Computed values

the gas-phase dissociative electron attachment e⁻ + GaFI2 → GaI2 + F⁻ was studied in PBE0-D3(BJ)//ωB97X-D3(BJ) (remark: not checked against measurements), where its 0 K thermochemical limit for the reaction equals 1.64 eV.